amorphous (SiO2)0.824(Na2O)0.176 by r2SCAN+rVV10 (remark: a learned potential made the glass) -> density 2.322 g/cm³, Young's modulus 53.502 GPa, mean coordination of the cations 4.267, mean bond length 1.891 Å, formation energy -2.835 eV/atom
amorphous Si90Ba10 oxide by r2SCAN+rVV10 (remark: a learned potential made the glass) -> density 2.68 g/cm³
amorphous SiO0.511N0.992 by r2SCAN+rVV10 (remark: a learned potential made the glass) -> density 2.91 g/cm³
amorphous Cu60Si40 (at.%) by r²SCAN (remark: a learned potential made the glass) -> density 6.181 g/cm³, mean coordination 10.31, mean bond length 2.519 Å, formation energy 0.108 eV/atom
amorphous Sn56Zn32Si12 oxide by r2SCAN+rVV10 (remark: a learned potential made the glass) -> density 5.790 g/cm³, Young's modulus 111.065 GPa, mean coordination of the cations 5.173, mean bond length 2.010 Å, formation energy -1.858 eV/atom
amorphous Sb17Se83 by r2SCAN+rVV10 (remark: a learned potential made the glass) -> density 4.71 g/cm³
amorphous Ge18As30Te52 by r2SCAN+rVV10 (remark: a learned potential made the glass) -> density 5.25 g/cm³
amorphous (TiO2)0.632(HfO2)0.332(Al2O3)0.036 by r2SCAN+rVV10 (remark: a learned potential made the glass) -> density 5.861 g/cm³, Young's modulus 131.939 GPa, mean coordination of the cations 5.882, mean bond length 1.996 Å, formation energy -3.431 eV/atom
amorphous In20As8Te72 by r2SCAN+rVV10 (remark: a learned potential made the glass) -> density 5.72 g/cm³
amorphous (ZrO2)0.876(Ta2O5)0.124 by r2SCAN+rVV10 (remark: a learned potential made the glass) -> density 6.14 g/cm³
amorphous W64Fe18P11N7 by r²SCAN (remark: a learned potential made the glass) -> density 15.344 g/cm³, mean coordination 11.747, mean bond length 2.737 Å, formation energy 0.191 eV/atom
amorphous Si0.83Zr0.17O1.556N0.296 by r2SCAN+rVV10 (remark: a learned potential made the glass) -> density 2.85 g/cm³